{"formula": "W(110) (clean surface)", "case": "bis(acetylacetonato)dioxomolybdenum adsorbed on a full inhibitor layer of acetylacetone (enol) (bound by Hacac → C5H7O2* + ½ H2; 2.7 per nm²), surface cell area 1.48 nm²", "xc": "optB88-vdW//r2SCAN+rVV10", "remark": "not checked against measurements", "energy change on adsorption of the intact molecule (negative if bound) [eV]": -1.07}
{"formula": "a-HfO2 slab with 6.7 surface OH per nm²", "case": "HfCl4 adsorbed on a full inhibitor layer of 1,2-ethanedithiol (bound by ethanedithiol + OH* → C2H5S2* + H2O; 3.3 per nm²), less one molecule per cell,, surface cell area 1.19 nm²", "xc": "ωB97M-V//r2SCAN+rVV10", "remark": "not checked against measurements; one patch of a glass that a learned potential made", "energy change on adsorption of the intact molecule (negative if bound) [eV]": -1.55}
{"formula": "a-SiO2 slab with 4.1 surface OH per nm²", "case": "Co(CO)3(NO) adsorbed on a full inhibitor layer of (dimethylamino)trimethylsilane (bound by SiMe3(NMe2) + H* → SiC3H9* + C2H7N; 2.8 per nm²), surface cell area 1.45 nm²", "xc": "HSE06-D3(BJ)//r2SCAN+rVV10", "remark": "not checked against measurements; its electronic state is in doubt; one patch of a glass that a learned potential made; the slab has a lower form", "energy change on adsorption of the intact molecule (negative if bound) [eV]": -0.48}
{"formula": "TiN(111) slab with NH groups filling all the positions that would continue the N sublattice", "case": "tetrakis(tert-butoxo)hafnium adsorbed, surface cell area 1.47 nm²", "xc": "RPBE//r2SCAN+rVV10", "remark": "not checked against measurements", "energy change on adsorption of the intact molecule (negative if bound) [eV]": 0.86}
{"formula": "Ru(0001) (clean surface)", "case": "H2 adsorbed on a full inhibitor layer of (diethylamino)trimethylsilane (bound by SiMe3(NEt2) → SiC7H18N* + ½ H2; 1.9 per nm²), surface cell area 1.57 nm²", "xc": "rev-vdW-DF2//r2SCAN+rVV10", "remark": "r2SCAN+rVV10 missed its lab check on layers' densities and losses; includes a rearrangement of the surface; the adsorbed molecule has a nearly broken bond", "energy change on adsorption of the intact molecule (negative if bound) [eV]": -0.01}